Simulation summary

We ran r²SCAN+U+rVV10 on Al2TiCl8 (space group P21/c) and found that its bulk elastic modulus is 12 GPa.
We ran r²SCAN+rVV10 on Ba2PtGaN (space group P2_1/m) and found that its number of electrons in occupied 4p states per Ga atom is 2.0, its E_F-referenced center of mass of the occupied Ga 4p partial DOS is -3.04 eV, its number of electrons in occupied 2p states per N atom is 4.5 and its E_F-referenced center of mass of the occupied N 2p partial DOS is -2.47 eV.
We ran DFT-r2SCAN on TlSeO3 (space group P2_1/c) and found that its number of electrons in occupied 6s states per Tl atom is 1.3, its DOS-weighted average of E − E_VBM over occupied Tl 6s states is -3.67 eV, its number of electrons in occupied 6p states per Tl atom is 0.7, its DOS-weighted average of E − E_VBM over occupied Tl 6p states is -3.76 eV, its number of electrons in occupied 4p states per Se atom is 2.1 and its DOS-weighted average of E − E_VBM over occupied Se 4p states is -5.04 eV.
When Cu4O(PO4)2 (space group P-1) is calculated with DFT-r2SCAN, the electron DOS mass m_de is 7.3 m_0, the N_C (300 K) is 4.9e+20 cm⁻³, the CB1–CB2 separation within the CBM spin channel is 0.00 eV, the m_h* is 12 m_0, the hole DOS mass m_dh is 9.5 m_0 and the effective density of states in the valence band at 300 K is 7.4e+20 cm⁻³.
We ran r²SCAN+rVV10 on TlSrPuCl6 (space group P-31c) and found that its atomic volume is 33.3 Å³/atom.
We ran r²SCAN+rVV10 on C13H15NO3 (space group Cc) and found that its hull distance is 159 meV per atom, its cohesive energy of the solid is 4.89 eV atom⁻¹ and its theoretical density is 1.38 g/cc.
When Rb2AgBrCl3 (space group Amm2) is calculated with r²SCAN+rVV10, the average QTAIM charge of Rb is 0.86 e, the average QTAIM charge of Ag is 0.72 e, the average QTAIM charge of Br is -0.54 e and the average QTAIM charge of Cl is -0.63 e.
When CaMg14Ti (space group P-6m2) is calculated with DFT-r2SCAN, the E_form is 0.06 eV atom⁻¹.
We ran r²SCAN+rVV10 on La8AsSe4S3 (space group R-3m) and found that its atomic volume is 27.2 Å³/atom.
We ran DFT-r2SCAN on LaAu2GaAl (space group I-4m2) and found that its L* (CIELAB colour) is 80, its redness (a*) is 0.00, its CIE b* is 7 and its CIELAB chroma C* is 7.
We ran DFT-r2SCAN on YAgSeS (space group R-3m) and found that its DOS-weighted average of E − E_VBM over occupied S 3p states is -2.39 eV.
When LaIn2Ge (space group P4mm) is calculated with DFT-r2SCAN, the E_form is -0.58 eV atom⁻¹.
When YSc3Al8 (space group P3m1) is calculated with DFT-r2SCAN, the ħω_p is 3.90 eV, the root mean square (RMS) electron velocity on the Fermi surface is 4.47 ×10⁵ m/s, the resistivity–mean free path product (ρλ) is 15.6 ×10⁻¹⁶ Ω m², the lowest plasma frequency ω_p is 3.82 eV, the maximum plasma frequency is 4.06 eV and the figure of merit ρλ along the optimal transport axis is 15.5 ×10⁻¹⁶ Ω m².
When Rh2TaGa (space group I4/mmm) is calculated with DFT-r2SCAN, the atomic volume is 14.7 Å³/atom.
We ran r²SCAN+rVV10 shifted to the HSE06 gap on BaZnCl4 (space group Pnna) and found that its refractive index extrapolated to infinite wavelength is 1.73, its ε_inf is 2.98, its n(589 nm) is 1.75, its double refraction at long wavelengths is 0.022, its optical anisotropy Δn (589 nm) is 0.023 and its Abbe number is 46.
We ran DFT-r2SCAN on Ti4GaAl5 (space group P4/m) and found that its first-neighbor distance r(Ti–Al) is 2.69 Å, its shortest Al–Al bond length is 2.71 Å and its first-neighbor distance r(Ga–Al) is 2.78 Å.